First-principles data

crystal	symmetry	system	theory	remark	result
Ti$_{3}$Cr$_{2}$C$_{2}$N$_{3}$	I4mm, tetragonal	-	PET-OMat-S (machine-learned potential)	without LO-TO splitting	highest Γ-point phonon frequency 641 cm^-1
HfTiAg	P4/mmm, tetragonal	-	MACE-MPA-0 (machine-learned potential)	-	bulk modulus 108 GPa
ScHfPd$_{4}$Si$_{2}$	Amm2, orthorhombic	-	DFT-r2SCAN	-	density ρ 9.247 g/cc; average nearest-neighbor distance 2.525 Å; unit cell dimension a 6.976 Å; b lattice parameter 3.740 Å; lattice constant c 9.710 Å; average distance from the Pd site to its 3 nearest neighbors 2.475 Å
ZrMoN$_{2}$	P$\bar{6}$, hexagonal	-	TPSS	-	theoretical E$_{gap}$ 0.00 eV
ScIn$_{2}$B$_{2}$N$_{5}$	R3m, rhombohedral	-	DFT-r2SCAN	-	electron effective mass m* 0.24 m_0
half-Heusler TiNiGe	F$\bar{4}$3m, cubic	-	SCAN	-	electron effective mass m* 0.85 m_0
AcRuCoO6	P312	-1% biaxial strain in the (10-10) plane	DFT-PBEsol	-	volume per atom 12.7 Å^3/atom
Ag$_{12}$CuAu	Cmmm, orthorhombic	-	SevenNet-l3i5 (machine-learned potential)	-	volume per atom 17.6 Å^3/atom